[transition-state theory on HSE06-D3(BJ)//r²SCAN+rVV10 with a ωB97M-V cluster correction] α-quartz SiO₂(101̄0) with 7.6 vicinal silanols per nm², etch step (*O)2SiF2 + HF(g) → (*O)SiF3 + *OH (HF breaking the Si-O back bond, with a neighbouring group of the surface as the proton's relay; once the site has reacted with 1 HF), simulation cell of 1.31 nm² (remark: r2SCAN+rVV10 missed its lab check on barriers): log₁₀ of the barrier-crossing rate (s⁻¹ per free site) from the gas phase at 250 °C and 1 Torr = -4.7, log₁₀ of the barrier-crossing rate (s⁻¹ per free site) from the gas phase at 600 °C and 1 Torr = -2.1, log10 of the elementary-step rate constant in s⁻¹ from the adsorbed state at T = 25 °C = -10.5, log10 of the elementary-step rate constant in s⁻¹ from the adsorbed state at T = 250 °C = -1.0, log10 of the elementary-step rate constant in s⁻¹ from the adsorbed state at T = 600 °C = 4.1
[transition-state theory on ωB97M-V//r²SCAN+rVV10] GaN(0001) surface with spectator H adatoms away from the reaction site, reaction N2H4(g) + C2H5* → N2H3* + C2H6(g) (exchange with a surface group; the molecule's H atom bonds to the surface group's C atom, and the rest of the molecule stays on the surface) at a surface Ga atom, 75% H coverage of the top-layer atoms, H bonded to a neighbouring Ga, lateral cell area 1.05 nm² (remark: not checked against measurements; the barrier may be largely the molecule's release from another site): log10 r (r in s⁻¹ per free site), from the gas phase at 1 Torr and 700 °C = 2.6, log10 r (r in s⁻¹ per free site), from the gas phase at 1 Torr and 900 °C = 2.5, log10 r (r in s⁻¹ per free site), from the gas phase at 1 Torr and 1100 °C = 2.5, log10 k_ads→TS (k in s⁻¹) at 700 °C = 4.5, log10 k_ads→TS (k in s⁻¹) at 900 °C = 5.9, log10 k_ads→TS (k in s⁻¹) at 1100 °C = 7.0
[transition-state theory on RPBE//r²SCAN+rVV10] Si(100)-(2×1), with one Cl on each dimer atom, etch step (*O)2(*SiCl)SiCl + Cl2(g) → (*O)2SiCl2 + *SiCl2 (Cl2 breaking the Si-Si dimer bond; O inserted in two of its back bonds), 1.18 nm² cell (remark: r2SCAN+rVV10 missed its lab check on barriers; a lower path may exist): log₁₀ of the barrier-crossing rate (s⁻¹ per free site) from the gas phase at 25 °C and 1 Torr = -21.7, log₁₀ of the barrier-crossing rate (s⁻¹ per free site) from the gas phase at 250 °C and 1 Torr = -11.4, log₁₀ of the barrier-crossing rate (s⁻¹ per free site) from the gas phase at 600 °C and 1 Torr = -5.7
[transition-state theory on RPBE//r²SCAN+rVV10] Br/Ge(100)-(2×1) with Br-Ge-Ge-Br dimers, etch step (*Ge)2(*GeBr)GeBr + HCl(g) → (*Ge)2GeBrCl + *GeHBr (HCl breaking the Ge-Ge dimer bond), simulation cell of 1.28 nm² (remark: r2SCAN+rVV10 missed its lab check on barriers): log₁₀ of the barrier-crossing rate (s⁻¹ per free site) from the gas phase at 25 °C and 1 Torr = -37.7, log₁₀ of the barrier-crossing rate (s⁻¹ per free site) from the gas phase at 250 °C and 1 Torr = -20.2, log₁₀ of the barrier-crossing rate (s⁻¹ per free site) from the gas phase at 600 °C and 1 Torr = -10.8
[transition-state theory on HSE06-D3(BJ)//r²SCAN+rVV10] bare AlN(10-10), etch step SF6(g) → 3 F (each on 1 Al) + SF3 (on 1 N) (SF6 breaking its S-F bond), 0.93 nm² cell (remark: not checked against measurements; a spin crossing wasn't calculated; its electronic state is in doubt): log₁₀ of the barrier-crossing rate (s⁻¹ per free site) from the gas phase at 25 °C and 1 Torr = 1.5, log₁₀ of the barrier-crossing rate (s⁻¹ per free site) from the gas phase at 250 °C and 1 Torr = 2.3, log₁₀ of the barrier-crossing rate (s⁻¹ per free site) from the gas phase at 600 °C and 1 Torr = 3.0, log10 of the elementary-step rate constant in s⁻¹ from the adsorbed state at T = 25 °C = 6.4, log10 of the elementary-step rate constant in s⁻¹ from the adsorbed state at T = 250 °C = 9.5, log10 of the elementary-step rate constant in s⁻¹ from the adsorbed state at T = 600 °C = 11.2
[transition-state theory on HSE06-D3(BJ)//r²SCAN+rVV10] β-Si3N4(10-10) with 4.5 NH2 and 4.5 NH per nm², etch step (*N)2SiF2 + HF(g) → (*N)SiF3 + *NH (HF breaking the Si-N back bond, with a neighbouring group of the surface as the proton's relay; once the site has reacted with 1 HF), 1.32 nm² cell (remark: r2SCAN+rVV10 missed its lab check on barriers): log₁₀ of the barrier-crossing rate (s⁻¹ per free site) from the gas phase at 250 °C and 1 Torr = -3.5, log₁₀ of the barrier-crossing rate (s⁻¹ per free site) from the gas phase at 600 °C and 1 Torr = -0.9, log10 of the elementary-step rate constant in s⁻¹ from the adsorbed state at T = 25 °C = -12.7, log10 of the elementary-step rate constant in s⁻¹ from the adsorbed state at T = 250 °C = -1.8, log10 of the elementary-step rate constant in s⁻¹ from the adsorbed state at T = 600 °C = 4.0
[transition-state theory on r²SCAN+rVV10] hydroxylated rutile SnO2(110), with 4.7 terminal OH and 4.7 bridging OH per nm², reaction O-ZnEt* + H2O → O-Zn(OH)* + C2H6 (co-reactant's ligand exchange; following O-H* + ZnEt2 → O-ZnEt* + C2H6; the grafted Zn is bonded to one O and one OH of the surface), 1.29 nm² cell (remark: this method missed its lab check on barriers; a lower path may exist; sensitive to the slab's thickness): log10 r (r in s⁻¹ per free site), from the gas phase at 1 Torr and 200 °C = -0.4, log10 r (r in s⁻¹ per free site), from the gas phase at 1 Torr and 300 °C = -0.2, log10 r (r in s⁻¹ per free site), from the gas phase at 1 Torr and 400 °C = 0.1, log10 k_ads→TS (k in s⁻¹) at 100 °C = -1.1, log10 k_ads→TS (k in s⁻¹) at 200 °C = 1.8, log10 k_ads→TS (k in s⁻¹) at 300 °C = 3.7
[transition-state theory on HSE06-D3(BJ)//r²SCAN+rVV10] hydroxylated α-Al2O3(0001), with 15.3 bridging OH per nm², reaction O-H* + InCp → O-In* + CpH (first ligand exchange), 1.37 nm² cell (remark: r2SCAN+rVV10 missed its lab check on barriers): log10 of the barrier-crossing rate in s⁻¹ per vacant site from the gas phase at 100 °C and 1 Torr = -6.2, log10 of the barrier-crossing rate in s⁻¹ per vacant site from the gas phase at 200 °C and 1 Torr = -4.5, log10 of the barrier-crossing rate in s⁻¹ per vacant site from the gas phase at 300 °C and 1 Torr = -3.4, log10 of the barrier-crossing rate in s⁻¹ per vacant site from the gas phase at 400 °C and 1 Torr = -2.6, log10 surface reaction rate constant (s⁻¹, from the adsorbed state, 100 °C) = -3.5, log10 surface reaction rate constant (s⁻¹, from the adsorbed state, 200 °C) = -0.1
[transition-state theory on rev-vdW-DF2//r²SCAN+rVV10] F/Si₀.₅Ge₀.₅(100)-(2×1) at a coverage of one F on each dimer atom, etch step (*Ge)(*Si)(*SiF)GeF + HF(g) → (*Ge)(*SiF)GeF2 + *SiH (HF breaking the Ge-Si back bond), reactive Ge (initial bond lengths to F, Si, Si, Ge of 1.75, 2.40, 2.47, 2.44 Å), scission of the 2.40 Å bond, 1.22 nm² supercell (remark: r2SCAN+rVV10 missed its lab check on barriers; one random arrangement of the alloy): log₁₀ of the barrier-crossing rate (s⁻¹ per free site) from the gas phase at 25 °C and 1 Torr = -16.7, log₁₀ of the barrier-crossing rate (s⁻¹ per free site) from the gas phase at 250 °C and 1 Torr = -8.4, log₁₀ of the barrier-crossing rate (s⁻¹ per free site) from the gas phase at 600 °C and 1 Torr = -3.8, log10 of the elementary-step rate constant in s⁻¹ from the adsorbed state at T = 25 °C = -14.9, log10 of the elementary-step rate constant in s⁻¹ from the adsorbed state at T = 250 °C = -3.1, log10 of the elementary-step rate constant in s⁻¹ from the adsorbed state at T = 600 °C = 3.2
[transition-state theory on HSE06-D3(BJ)//r²SCAN+rVV10] H-saturated 3C-SiC(001) (2×1) surface, reaction NH3(g) + H* → NH2* + H2(g) (exchange with a surface group; the two bonds swap partners) at a surface Si atom, A = 1.52 nm² per surface cell (remark: not checked against measurements): log10 r (r in s⁻¹ per free site), from the gas phase at 1 Torr and 1100 °C = -2.7, log10 r (r in s⁻¹ per free site), from the gas phase at 1 Torr and 1350 °C = -1.9, log10 r (r in s⁻¹ per free site), from the gas phase at 1 Torr and 1600 °C = -1.3
[transition-state theory on RPBE//r²SCAN+rVV10] fluorinated (111) surface of cubic bixbyite In₂O₃, 3.4 F atoms/nm², ligand transfer F* + HBr → Br* + HF, which hands Br to a top In atom (originally bonded to 3 O and 3 F), surface area of 1.78 nm² per cell (remark: r2SCAN+rVV10 missed its lab check on barriers; a barrierless path may exist): log10 r (r in s⁻¹ per free site) from the gas phase at 1 Torr, 150 °C = -6.6, log10 r (r in s⁻¹ per free site) from the gas phase at 1 Torr, 250 °C = -4.9, log10 r (r in s⁻¹ per free site) from the gas phase at 1 Torr, 350 °C = -3.7
[transition-state theory on RPBE//r²SCAN+rVV10] clean InP(110) surface, reaction CBr4(g) → CBr3* + Br* (dissociative adsorption; CBr3 goes to the P atom and Br to the In atom) at two top atoms that face each other across a trough (bare In and bare P), A = 1.47 nm² per surface cell (remark: r2SCAN+rVV10 missed its lab check on barriers; its electronic state is in doubt): log10 r (r in s⁻¹ per free site), from the gas phase at 1 Torr and 400 °C = -6.0, log10 r (r in s⁻¹ per free site), from the gas phase at 1 Torr and 550 °C = -4.5, log10 r (r in s⁻¹ per free site), from the gas phase at 1 Torr and 700 °C = -3.3